Calculated properties

Formula & Case & Method & Strain-induced change in total energy [meV atom⁻¹] & Uniaxial stress (+ tensile, − compressive) [GPa] \\
\hline
L10 FeNi & [110] axis strained uniaxially by -1% & EAM (force field) & 0.706 & -2.176 \\